Simulation summary

- TaVN₂ [P-6m2]: PET-OMat-S (machine-learned potential) lowest q = 0 optical phonon frequency ν_opt (minus sign if imaginary) 215.0 cm-1
- WTaSi [Ima2], lattice fixed to that of HfTaSi: GGA-PBEsol electrical resistivity at 300 K 83 μΩ-cm